DFT results

GGA-PBEsol run on Gd₂Zn₂Cu (No. 12) finished: lowest Γ-point phonon frequency excluding acoustic modes (imaginary reported as negative) = 52.72 cm^-1
HSE06+BSE run on BaSiN₂O₈ (No. 12) finished: exciton binding energy (lowest direct state) = 1.418 eV, E_opt (first bright exciton) = 4.856 eV, BSE refractive index at 589 nm = 1.817
PET-OMat-S (machine-learned potential) run on Sb4GaAs5 (I-4) finished: lowest Γ-point phonon frequency excluding acoustic modes (imaginary reported as negative) = 15.47 cm^-1
r²SCAN run on V₃Ta₂Al (No. 123) finished: cell parameter a = 3.199 Å, c-axis length = 8.934 Å, mass per unit volume = 9.837 g/cm^3, mean nearest-neighbour distance = 2.698 Å
r²SCAN run on vacancy-ordered double perovskite rubidium hexachloroplatinate, (001) in-plane biaxial strain of +0.5% finished: static dielectric constant ε_0 = 5.7
GLLB-SC run on Ba₂PbTiO₆ (No. 225) finished: electron effective mass m* = 0.43 m_0
rVV10 run on C₁₂H₁₀Se₂ (No. 14) finished: formation energy per atom = 0.13 eV/atom
LAK run on CoNiGeSi (Pm), -0.5% biaxial strain in the (001) plane finished: density of states within about 0.2 eV of the Fermi energy = 0.298 states/eV per atom
r2SCAN-L run on Ga₂AlAs₃ (No. 22) (remark: doubtful: it includes the strain energy of another functional's geometry) finished: formation energy per atom = 0.01 eV/atom
r²SCAN run on Ba₃Sr₂CaPd₃Ag₃ (No. 5) finished: distance from calcium to the closest atom in its first coordination shell = 3.140 Å, longest center-to-vertex distance in the Ca coordination polyhedron = 3.536 Å
PET-OMat-S (machine-learned potential) run on NbIrCoAl (No. 131) finished: elastic stiffness c44 = 89.38 GPa, ν_H = 0.351, isotropic aggregate V_P = 5.113 km/s, polycrystalline shear wave velocity = 2.453 km/s, Debye temperature from elastic wave velocities = 335.9 K
vdW-DF3-opt1 run on 1T-TiSe2 (P-3m1), -1.5% uniaxial strain along [1-100] finished: density of states within about 0.2 eV of the Fermi energy = 0.308 states/eV per atom, average v_F = 3.614 10⁵ m/s
LAK run on molybdenum dioxide (MoO₂) (No. 205), lattice fixed to that of RuO₂ finished: density of states within about 0.4 eV of the Fermi energy = 0.195 states/eV per atom, spin polarization near the Fermi level = 98.52 %, largest local spin magnetic moment μ_spin = 1.921 Bohr magnetons
MACE-MPA-0 (machine-learned potential) run on SrPtGe₂ (No. 166) (remark: without LO-TO splitting) finished: maximum zone-center phonon frequency (no LO-TO splitting) = 165 cm^-1
GGA-PBEsol run on Hf4N2AsS (P-6m2) finished: formation energy per atom = -1.54 eV/atom
MACE-MPA-0 (machine-learned potential) run on KLiSn₄I₁₀ (No. 97) finished: mean atomic volume = 39.9 Å^3/atom